DFT results

Compound	Symmetry	System	Method	Remark	Result
otherwise hydrogen-terminated Si(110) surface	-	reaction Si3H8(g) → Si3H7* + H* (dissociative adsorption) at two bonded surface atoms (bare Si and bare Si), 1.25 nm² supercell	HSE06-D3(BJ)//r²SCAN+rVV10	not checked against measurements	ΔE_ads of the pre-reaction complex (negative when bound) -0.83 eV; product energy relative to the isolated reactants -2.68 eV
Cl/Si(001)-(2×1)	-	reaction H2(g) + Cl* → H* + HCl(g) (exchange with a surface group; the two bonds swap partners) at a surface Ge atom next to Si, 2.36 nm² surface cell	r²SCAN+rVV10	not checked against measurements; other bonds change too	Ea from the adsorbed state 1.72 eV; ETS relative to separated reactants 1.69 eV; reverse barrier from the adsorbed products 1.30 eV
amorphous multicomponent oxide with In, Ga and Zn cations in a mole ratio of 1:3:2	-	O atom (bonded to 1 In and 3 Ga at 1.94 to 2.23 Å), sample 3, generated by quenching, no defect introduced	LAK on r²SCAN geometries	such values missed their lab check; a learned potential made the glass; the sign means little, as η is near 1	NQCC C_Q for ¹⁷O -1.79 MHz
Sr-doped polar orthorhombic ZrO2 (Pca2₁) with Sr on 9.38% of cation sites and charge-compensating vacancies on 4.69% of O sites	-	zero pressure, one Zr29Sr3O61 SQS	r²SCAN+rVV10	not checked against measurements	mean optical dielectric constant 4.82
gas-phase ligand exchange Al(CH3CH(CH3)O)(CH3)2 + Si2H6 → AlH(CH3)2 + CH3CH(CH3)OSiH2SiH3	-	-	PW6B95-D3(BJ)//ωB97X-D3(BJ)	not checked against measurements	enthalpy change of the reaction at 298 K 62.2 kJ/mol
N on O's site in amorphous In-Ga-Zn oxide (In:Ga:Zn = 1:4:1)	-	-	HSE06 (relaxed in HSE06)	a learned potential made the glass; not checked against measurements, and a related check on crystals missed	transition energy E(+1/-1), standard deviation over sites 0.26 eV; transition energy E(+1/0), standard deviation over sites 0.38 eV; transition energy E(0/-1), standard deviation over sites 0.41 eV; site-to-site standard deviation of the charge transition level ε(+1/-1) relative to the VBM 0.20 eV; site-to-site standard deviation of the charge transition level ε(+1/0) relative to the VBM 0.35 eV; site-to-site standard deviation of the charge transition level ε(0/-1) relative to the VBM 0.37 eV
4H-SiC (space group P6₃mc) in which B replaces 2.08% of the C atoms (1.0×10²¹ cm⁻³)	-	neutral dopant in a periodic supercell, quasi-cubic site with 4 Si neighbors, undoped r2SCAN lattice parameters, 3m site symmetry, without SOC	TASK on r²SCAN geometries	not checked against measurements; another form is close in energy, and other methods may prefer it	B contribution to the conduction band minimum 0.7 %; minority-spin CBM minus majority-spin CBM 0.003 eV
decomposition of chemisorbed or physisorbed AlF2I to surface-bound AlFI and F on Al/Ir-terminated IrAl(110)	-	-	r²SCAN+rVV10//rev-vdW-DF2	this method puts whole depositions too far uphill; a pose with a barely broken bond is lower	reaction energy with each species adsorbed separately 1.09 eV
CHC on Si-terminated h-MoSi2(10-11)	-	-	r²SCAN+rVV10//rev-vdW-DF2	the same calculation in rev-vdW-DF2 missed its lab check	ΔEf [CH4(g)/H2(g) reference] 2.52 eV
the gas-phase abstraction BBr3 + SiH3 → BBr2 + SiH3Br	-	-	PW6B95-D3(BJ)//ωB97X-D3(BJ)	-	enthalpy change of the reaction at 298 K 25.8 kJ/mol
h-BN	#194	La substitutional on B	DD-RSH-CAM	the carriers may be the host's own; less sure for a partly filled d or f shell	(+1/0) level relative to the valence band maximum 1.48 eV; (+1/0) level's depth below the conduction band minimum 5.25 eV; (0/-1) level relative to the valence band maximum 5.79 eV; (0/-1) level's depth below the conduction band minimum 0.94 eV
complexation equilibrium [Fe(H2O)6]²⁺ + NO3⁻ ⇌ [Fe(NO3)(H2O)5]⁺ + H2O in water	-	ligand, in any protonation state: nitrate	r²SCAN-D4/SMD//B3LYP-D4 with no outer waters	the same calculation in ωB97M-V/SMD missed its lab check; the method's mean absolute error on like measurements is 8.8 log units	log10 of the stability constant at 25 °C 2.3